Simulation summary

Formula  Symmetry  Functional  Result
ReOs2Al3Ge2  P4/mmm  r²SCAN, with independent particles  film k at 193 nm 2.88; index of refraction of the film at 193 nm 2.81; thickness needed to block 193 nm light to OD 3 35 nm
MgZr6In  Fm-3m  r2SCAN  density 6.38 g/cc; ΔE vs. competing phases 14 meV atom⁻¹; cohesive energy 4.92 eV/atom; density of states at the Fermi level 0.91 per eV per atom
FO2V  Cmcm  r²SCAN+U  ε∞ 3.83; frequency of the lowest-lying optical mode 26 cm⁻¹; highest zone-centre vibrational frequency including the LO shift 1142 cm⁻¹; largest principal refractive index 2.40; max. principal BEC of V 8.11 e
O2Ta  Fm-3m  r2SCAN  formation energy per atom -2.60 eV/atom